PBEsol run on Fe in Fm-3m, no. 225, (001) surface, 13.6 Å film (remark: doubtful) finished: surface formation energy = 3.83 J m-2; vs measured: Fe (Im-3m): mean surface energy = 2 J/m²
r2SCAN run on half-Heusler SnAuY in F-43m, no. 216, (110) surface, 9.4 Å film finished: mean nearest-neighbor separation = 2.842 Å, film thickness measured between the outermost atomic centers = 7.487 Å, minimum interatomic distance = 2.774 Å
PET-OMat-S (machine-learned potential) run on VTi3O8 in Cm, no. 8 finished: mean atomic volume = 12.2 Å^3/atom
LDA run on WTe2 in R3m, sheet, 3 layers finished: calculated E_gap = 0.85 eV; vs measured: WTe2 (1T', 6-layer polytype): band gap = 0.06 eV (quantum spin Hall monolayer on bilayer graphene/6H-SiC, ARPES)
PBE run on HfTiS4 in C2/c, sheet, 1 layer finished: EA = 5.66 eV
PET-OMat-S+D3(BJ) (machine-learned potential) run on ZrO2 in P42/nmc, no. 137, Ti_Zr defect, 1 in 8 finished: substitutional energy = 1.53 eV
TASK run on MgPbSSe in R3m, Cl substituting for Se, 25% Cl (remark: doubtful) finished: net spin magnetic moment per cell = 0.969 μ_B
PET-MAD-S 1.6+D3(BJ) (machine-learned potential) run on BiSb3Se4Te2 in Pm, no. 6, freestanding sheet, 1 layer finished: energy of cleavage = 0.34 J m-2